DFT results

monoclinic Y₃ScS₆ (Cm) by LDA (remark: doubtful: it includes the strain energy of another functional's geometry) -> energy of mixing ΔE_mix (reference states: Sc₂S₃ and Y₂S₃, both in space group P3̄m1) 12.57 meV/atom